Simulation summary

## 3C-GaP, defect pair of a silicon-on-gallium substitution and the gallium vacancy, charge -1, spin 1/2, about C1 symmetry, nucleus: P with 4 Ga at 2.36 to 2.40 Å, 3.84 Å from the atom with the most spin
PBEsol on HSE06 geometries results
net spin on the atom (in its Voronoi cell): 0.044 electrons

## alpha-quartz GeO2 (P3121), yttrium-on-germanium substitution, charge +2, spin 3/2, about C1 symmetry, nucleus: Y with 7 O at 1.98 to 2.81 Å, part of the defect, 3.3 Å from the atom with the most spin
DD-PBE0 on HSE06 geometries results
remark: a lower, rearranged state exists; a state with opposed spins is lower; the ground state is unsure
net spin on the atom (in its Voronoi cell): -0.012 electrons

## cubic InP (F-43m), defect pair of a phosphorus antisite on the indium site and the indium vacancy, charge 0, spin 1/2, about Cs symmetry, nucleus: P with 4 In at 2.56 to 2.57 Å, 4.06 Å from the atom with the most spin
r²SCAN on HSE06 geometries results
remark: a lower, rearranged state exists
net spin on the atom (in its Voronoi cell): 0.041 electrons

## monoclinic HfO2, defect pair of a strontium-on-hafnium substitution and copper at an interstitial site, charge +2, spin 1/2, about C1 symmetry, nucleus: Hf with 7 O at 2.01 to 2.33 Å, 2.08 Å from the atom with the most spin
DD-PBE0 on HSE06 geometries results
net spin on the atom (in its Voronoi cell): -0.013 electrons

## w-AlN, defect pair of a zirconium-on-aluminum substitution and a zirconium-on-aluminum substitution, charge -1, spin 1/2, about Cs symmetry, nucleus: Zr with 5 N at 2.11 to 2.62 Å, part of the defect and with the most spin
PBEsol on HSE06 geometries results
net spin on the atom (in its Voronoi cell): 0.323 electrons

## diamond cubic Si (Fd-3m), N on Si's site next to S on Si's site, charge 0, spin 1/2, about C3v symmetry, nucleus: Si with 4 Si at 2.35 to 2.38 Å, 3.8 Å from the atom with the most spin, mean of 6 alike
PBEsol on HSE06 geometries results
remark: the cell is far too small for this state; sensitive to the k-mesh
net spin on the atom (in its Voronoi cell): 0.011 electrons

## HfO4Zr (Pc), defect pair of a lanthanum-on-hafnium substitution and an yttrium-on-zirconium substitution, polar orthorhombic phase, Hf and Zr in alternate (001) planes, charge -1, spin 1/2, about C1 symmetry, nucleus: Y with 7 O at 2.16 to 2.37 Å, part of the defect, 6.97 Å from the atom with the most spin
DD-PBE0 on HSE06 geometries results
remark: this charge is never the stable one; the defect's images may have set the spin's place
net spin on the atom (in its Voronoi cell): 0.000 electrons

## rutile SnO2 (P42/mnm), Nb on Sn's site next to a vacancy of Sn, charge -2, spin 1/2, about C1 symmetry, nucleus: Sn with 6 O at 1.94 to 2.10 Å, 4.73 Å from the atom with the most spin
DFT-HSE06 results
net spin on the atom (in its Voronoi cell): 0.000 electrons